Task: estimate the r²SCAN+rVV10 result for CrVO3 [P1].
Answer: net magnetic moment μ 0.20 Bohr magnetons per atom

Task: estimate the PBE result for La2Pd2In [P4/mbm].
Answer: net magnetic moment μ 0.00 Bohr magnetons per atom

Task: estimate the r²SCAN+U result for V2MnRb2O6Cl2 [Cm].
Answer: net magnetic moment μ 0.00 Bohr magnetons per atom

Q: What does r2SCAN give for EuVO4 [I41/amd] (remark: the magnetic order is undecided)?
A: The net magnetic moment μ is 1.00 Bohr magnetons per atom.

Q: What does r2SCAN give for Ni2MoWP4 [P-6m2]?
A: The net magnetic moment μ is 0.00 Bohr magnetons per atom.

Task: estimate the r²SCAN+rVV10 result for CsBiS2 [R-3m].
Answer: net magnetic moment μ 0.00 Bohr magnetons per atom

Task: estimate the r2SCAN result for BiLiCs2F6 [Fm-3m].
Answer: net magnetic moment μ 0.00 Bohr magnetons per atom

Q: What does r2SCAN give for IrThAs [P213]?
A: The net magnetic moment μ is 0.00 Bohr magnetons per atom.